{"formula": "GaP (Zn knock-on, strain −2%)", "xc": "PBEsol", "Frenkel energy [eV]": 4.06}
{"formula": "GaN (Cd knock-on, strain −2.5%)", "xc": "PBEsol", "Frenkel energy [eV]": 10.6, "volume change due to lattice relaxation around the pair [Å³]": 13.4}